| Crystal | Symmetry | Method | Remark | Top optical phonon [cm⁻¹] |
|---|---|---|---|---|
| Fr2BaCl4 | I4/mmm | HISS | without LO-TO splitting | 225 |
| orthorhombic Ta₂WVS₈ | Pmm2 | r2SCAN+D3(BJ) | without LO-TO splitting | 412 |